Q: What does r²SCAN give for orthorhombic ZnSr2Si (space group Amm2, orthorhombic) (remark: the magnetic order is undecided)?
A: The net moment is 0.06 μB/atom.

Q: What does r²SCAN give for orthorhombic In5Pt3Y2 (space group Cmc21, orthorhombic)?
A: The net moment is 0.00 μB/atom.

Q: What does r2SCAN+rVV10 give for monoclinic ReSn3Cd4Ag8Se12S4 (space group Cm, monoclinic)?
A: The net moment is 0.00 μB/atom.

Q: What does HSE06 give for rhombohedral SnBi2CaO6 (space group R3, rhombohedral)?
A: The net moment is 0.00 μB/atom.

Q: What does HSE06+D3 give for Cu2ZnSiTeS3 (space group Cm)?
A: The net moment is 0.00 μB/atom.

Q: What does r²SCAN give for monoclinic RuLaCa2O6 (space group Pc, monoclinic)?
A: The net moment is 0.00 μB/atom.

Q: What does r2SCAN+rVV10 give for NaNb6Te8 (space group P-3)?
A: The net moment is 0.00 μB/atom.

Task: estimate the r²SCAN result for RbAgO (space group I4/mmm).
Answer: net moment 0.00 μB/atom

Q: What does r²SCAN give for tetragonal Co2HfB2 (space group I4/mmm, tetragonal)?
A: The net moment is 0.00 μB/atom.

Task: estimate the r²SCAN result for orthorhombic Cu9Ni2La3 (space group Immm, orthorhombic).
Answer: net moment 0.00 μB/atom

Q: What does r2SCAN+U+rVV10 give for cubic V2In2O7 (space group Fd-3m, cubic)?
A: The net moment is 0.18 μB/atom.

Task: estimate the r2SCAN+rVV10 result for Sc4ZrO (space group C2/c).
Answer: net moment 0.00 μB/atom

Task: estimate the r²SCAN result for orthorhombic IrTiSi (space group Pnma, orthorhombic).
Answer: net moment 0.00 μB/atom

Q: What does r²SCAN give for orthorhombic Ni2MgBa (space group Pmma, orthorhombic) (remark: the magnetic order is undecided)?
A: The net moment is 0.07 μB/atom.

Q: What does r²SCAN give for beta-gallium(II) sulfide (space group P63/mmc, hexagonal)?
A: The net moment is 0.00 μB/atom.

Q: What does r2SCAN+U+rVV10 give for rhombohedral BiFeO3 (space group R3c)?
A: The net moment is 0.00 μB/atom.
In experiments on BiFeO3 (perovskite), the saturation moment per atom is 0.01 μB (in a saturating field, 5 K, weak ferromagnetism of canted antiferromagnet, epitaxial film, SQUID magnetometry).

Q: What does HSE06 give for orthorhombic Ga4CaBaO8 (space group Imm2, orthorhombic)?
A: The net moment is 0.00 μB/atom.

Task: estimate the r²SCAN result for tetragonal MoAl6Sr4O16 (space group I-4m2, tetragonal).
Answer: net moment 0.00 μB/atom

Task: estimate the r²SCAN result for rhombohedral TiFeBiSrO6 (space group R3, rhombohedral).
Answer: net moment 0.00 μB/atom

Task: estimate the r²SCAN result for orthorhombic TaTiSi (space group Fmmm, orthorhombic).
Answer: net moment 0.00 μB/atom

Q: What does r2SCAN+U give for tetragonal CdCuF4 (space group I4/mcm, tetragonal)?
A: The net moment is 0.00 μB/atom.

Q: What does r²SCAN give for LiHfAl6 (space group Fm-3m)?
A: The net moment is 0.00 μB/atom.

Task: estimate the r²SCAN result for monoclinic lanthanum oxycarbonate (La2O2(CO3)) (space group C2/c, monoclinic).
Answer: net moment 0.00 μB/atom

Task: estimate the r²SCAN result for tetragonal Al2Zn5S8 (space group I-4m2, tetragonal).
Answer: net moment 0.00 μB/atom

Task: estimate the r²SCAN result for hexagonal Ga2Pt3La (space group P6/mmm, hexagonal).
Answer: net moment 0.00 μB/atom

Task: estimate the PBEsol result for YHfN2 (space group R-3m).
Answer: net moment 0.00 μB/atom

Q: What does HSE06 give for monoclinic calcium molybdate (CaMoO4) (space group C2/m, monoclinic)?
A: The net moment is 0.00 μB/atom.

Task: estimate the r2SCAN+U result for orthorhombic sodium iron trifluoride (NaFeF3) (space group Cmcm, orthorhombic).
Answer: net moment 0.00 μB/atom

Q: What does r²SCAN give for Sc36Co13In5 (space group C2/m) (remark: the magnetic order is undecided)?
A: The net moment is 0.01 μB/atom.

Task: estimate the r²SCAN result for C14 Fe2Mo.
Answer: net moment 1.79 μB/atom

Q: What does r2SCAN+rVV10 give for trigonal Cr3TeI7 (space group P3m1, trigonal)?
A: The net moment is 0.82 μB/atom.

Q: What does r²SCAN give for triclinic Pb2K6O5 (space group P-1, triclinic)?
A: The net moment is 0.00 μB/atom.